DFT results

- Zr segregated to the coincidence interface between Cu(111) and Ti(0001), most stable site, solute coverage 1 per 0.66 nm², surface-cell ratio 4:3, rotation angle 30°, Ti strain -0.6% and -0.6%: r²SCAN (remark: an idealized interface, with no sites tried inside the Ti) distance between the zirconium solute and its closest copper neighbor 2.60 Å, distance between the zirconium solute and its closest titanium neighbor 2.66 Å, Hirshfeld spin moment of the Zr solute 0.00 Bohr magnetons, Voronoi polyhedral volume of the Zr solute atom 14.4 Å^3